Simulation summary

According to DFT-r2SCAN, a Zn atom (bonded to 4 O; 3.69 Å from the defect) at an O vacancy (charge +2; the missing O was bonded to 1 Ga and 2 Zn; nearest metals Zn at 1.9 Å, Ga at 2.1 Å, Zn at 2.6 Å, Zn at 2.8 Å and Zn at 3.3 Å) in amorphous InGaZnO<sub>4</sub> (remark: not checked against measurements; a learned potential made the glass; without the cell's charged background, about 0.2 eV higher per unit of positive charge; with the core hole its sign may differ) has an initial-state Zn 1s core-level binding energy shift relative to the Zn average in the defect-free film of 0.10 eV and an initial-state Zn 1s core-level binding energy shift relative to the same atom in the defect-free structure of 0.09 eV.
At the transition-state theory on rev-vdW-DF2//r2SCAN+rVV10 level, (1-ethyl-1,4-cyclohexadiene)(ethylbenzene)ruthenium adsorbed on methyl-functionalized amorphous SiO<sub>2</sub> (model of SiOCH) with 2.8 Si-CH<sub>3</sub>/nm² and 1.4 OH/nm² (1.45 nm² cell) (remark: not checked against measurements; one patch of a glass that a learned potential made; the slab may have a lower form) shows an Arrhenius parameter E<sub>a</sub> of molecular desorption at 250 °C of 0.66 eV, a log10 of the molecular desorption rate constant in s⁻¹ at 150 °C of 10.5, a log10 of the molecular desorption rate constant in s⁻¹ at 250 °C of 12.1 and a log10 of the molecular desorption rate constant in s⁻¹ at 350 °C of 13.1.